Q: What does PBEsol give for B2 TiRe?
A: The density of states within about 0.2 eV of the Fermi energy is 0.736 states/eV per atom, the mean Fermi velocity ⟨vF⟩ is 6.349 10⁵ m/s, the free-carrier plasma energy averaged over all directions is 7.912 eV and the direction-averaged ρλ is 6.250 10⁻¹⁶ Ω m².

Task: estimate the HSE06 result for Sr₂Ir₂AlSi (space group No. 99).
Answer: density of states within about 0.2 eV of the Fermi energy 0.438 states/eV per atom, Hill-averaged shear modulus GH 39.60 GPa, Young's modulus (Voigt–Reuss–Hill average) 91.82 GPa, elastic stiffness constant C11 176.7 GPa, elastic stiffness constant C12 45.91 GPa and elastic stiffness constant C13 20.44 GPa

Task: estimate the HISS result for Ti₂CuAl₃ (space group No. 65).
Answer: density of states within about 0.2 eV of the Fermi energy 0.258 states/eV per atom

Task: estimate the optB88-vdW result for CaAg₂Ga₃ (space group No. 191).
Answer: density of states within about 0.2 eV of the Fermi energy 0.278 states/eV per atom

Q: What does r2SCAN give for TaPt₅ (space group No. 12) (biaxial ε∥ = -3%, (001) plane)?
A: The density of states within about 0.2 eV of the Fermi energy is 0.567 states/eV per atom, the ΔE vs. the undeformed cell is 31.11 meV atom⁻¹ and the average of the two in-plane principal stresses (tension taken as positive) is -10.82 GPa.

Task: estimate the HSE06 result for Co3PtN (space group Pm-3m).
Answer: density of states within about 0.2 eV of the Fermi energy 0.199 states/eV per atom, spin polarization near the Fermi level -55.51 % and maximum local spin moment 2.034 μB

Q: What does AM05+SOC give for FeSe (space group No. 194)?
A: The density of states within about 0.2 eV of the Fermi energy is 1.044 states/eV per atom, the maximum local spin moment is 1.688 μB and the highest atom-resolved orbital moment mL in absolute value is 0.071 μB.

Q: What does MS2 give for Nb₃Cu (space group No. 223)?
A: The density of states within about 0.2 eV of the Fermi energy is 1.327 states/eV per atom.

Q: What does r2SCAN give for InCu (space group No. 51)?
A: The density of states within about 0.2 eV of the Fermi energy is 0.248 states/eV per atom and the mean Fermi velocity ⟨vF⟩ is 10.21 10⁵ m/s.

Q: What does vdW-DF2 give for LaCoAl (space group No. 12)?
A: The density of states within about 0.2 eV of the Fermi energy is 0.687 states/eV per atom.

Q: What does optB88-vdW give for NbZn (space group No. 11) (lattice parameters set to MoZn values)?
A: The density of states within about 0.2 eV of the Fermi energy is 0.615 states/eV per atom.

Q: What does r2SCAN give for TaSi₂ (space group No. 63) (lattice parameters set to HfSi₂ values)?
A: The density of states within about 0.2 eV of the Fermi energy is 0.398 states/eV per atom.

Task: estimate the AM05 result for LaRu₂GeSi (space group No. 107) (lattice parameters set to LaCo₂GeSi values).
Answer: density of states within about 0.2 eV of the Fermi energy 0.572 states/eV per atom

Q: What does HSE06 give for SrSc2In3 (space group P4/mmm) (on the lattice of CaSc2In3)?
A: The density of states within about 0.2 eV of the Fermi energy is 0.453 states/eV per atom.

Task: estimate the LDA result for Sc₂Ag₄Cu₂B (space group No. 139) (lattice parameters set to Sc₂Rh₄Cu₂B values).
Answer: density of states within about 0.2 eV of the Fermi energy 0.678 states/eV per atom

Q: What does LDA give for Cr₃Ga (space group No. 225)?
A: The density of states within about 0.2 eV of the Fermi energy is 0.423 states/eV per atom, the mean Fermi velocity ⟨vF⟩ is 2.450 10⁵ m/s, the spin polarization near the Fermi level is -20.22 % and the maximum local spin moment is 2.193 μB.

Task: estimate the LDA result for Ga₂SeTe₂ (space group No. 166).
Answer: density of states within about 0.2 eV of the Fermi energy 0.415 states/eV per atom

Task: estimate the HSE06 result for Rh₅Ni (space group No. 123) (at 4 GPa).
Answer: density of states within about 0.2 eV of the Fermi energy 0.832 states/eV per atom

Q: What does PBEsol give for Zr₂MoAu (space group No. 225) (biaxial ε∥ = +2%, (001) plane)?
A: The density of states within about 0.2 eV of the Fermi energy is 0.808 states/eV per atom, the mean Fermi velocity ⟨vF⟩ is 3.946 10⁵ m/s, the ΔE vs. the undeformed cell is 8.136 meV atom⁻¹ and the average of the two in-plane principal stresses (tension taken as positive) is 3.551 GPa.

Task: estimate the PBEsol result for V₅Al (space group No. 65) (at 5 GPa).
Answer: density of states within about 0.2 eV of the Fermi energy 0.973 states/eV per atom

Q: What does LDA (VWN) give for NbPd₆Sb (space group No. 123)?
A: The density of states within about 0.2 eV of the Fermi energy is 0.643 states/eV per atom.

Task: estimate the PBEsol+SOC result for Re3SnGe2 (space group P6/mmm) (on the lattice of Mn3SnGe2).
Answer: density of states within about 0.2 eV of the Fermi energy 0.767 states/eV per atom

Q: What does LAK give for Ta₃Au (space group No. 65)?
A: The density of states within about 0.2 eV of the Fermi energy is 0.859 states/eV per atom and the mean Fermi velocity ⟨vF⟩ is 3.837 10⁵ m/s.

Task: estimate the TPSS result for Ba₃La (space group No. 123) (remark: doubtful).
Answer: density of states within about 0.2 eV of the Fermi energy 1.305 states/eV per atom

Task: estimate the r2SCAN result for SrAuSb (space group No. 187) (uniaxial strain ε = +0.8% along [112̄0]).
Answer: density of states within about 0.2 eV of the Fermi energy 0.128 states/eV per atom, ΔE vs. the undeformed cell 0.546 meV atom⁻¹ and uniaxial stress (tension positive) 0.804 GPa

Task: estimate the mBEEF result for MgZr₂Au₃ (space group No. 123) (lattice parameters set to MgTi₂Au₃ values).
Answer: density of states within about 0.2 eV of the Fermi energy 0.641 states/eV per atom

Q: What does r2SCAN give for Nb3Au2 (space group I4/mmm) (-1.2% biaxial strain in the (001) plane)?
A: The density of states within about 0.2 eV of the Fermi energy is 0.663 states/eV per atom, the ΔE vs. the undeformed cell is 4.583 meV atom⁻¹ and the average of the two in-plane principal stresses (tension taken as positive) is -3.447 GPa.

Q: What does PBEsol give for YMnPb (space group No. 194)?
A: The density of states within about 0.2 eV of the Fermi energy is 0.994 states/eV per atom, the spin polarization near the Fermi level is -54.00 %, the Hill-averaged shear modulus GH is 40.09 GPa, the Young's modulus (Voigt–Reuss–Hill average) is 100.3 GPa, the elastic stiffness constant C11 is 140.0 GPa and the elastic stiffness constant C12 is 71.11 GPa.

Task: estimate the PBEsol result for Ti₄C₂SnP (space group No. 187).
Answer: density of states within about 0.2 eV of the Fermi energy 0.331 states/eV per atom, Hill-averaged shear modulus GH 118.2 GPa, Young's modulus (Voigt–Reuss–Hill average) 287.4 GPa, elastic stiffness constant C11 310.3 GPa, elastic stiffness constant C12 89.83 GPa and elastic stiffness constant C13 99.63 GPa

Task: estimate the r2SCAN result for ordered RaFe₂As₀.₅P₁.₅ (space group No. 38).
Answer: density of states within about 0.2 eV of the Fermi energy 0.510 states/eV per atom

Task: estimate the r²SCAN+SOC result for Ti₂Sn (space group No. 194) (at 12 GPa) (remark: doubtful: the average over energy may be far from the value at the Fermi level itself, and can even change the other way).
Answer: density of states within about 0.2 eV of the Fermi energy 0.399 states/eV per atom

Q: What does LAK give for ordered Hf₁.₅Zr₀.₅BS (space group No. 156)?
A: The density of states within about 0.2 eV of the Fermi energy is 0.346 states/eV per atom.